Calculated properties

Compound; Symmetry; Method; Result
SrCaI4; P2/m; r2SCAN+rVV10; electron effective mass m* 0.73 m_e
CrLaO6Pu; P-31c; HSE06; calculated smallest direct gap 2.00 eV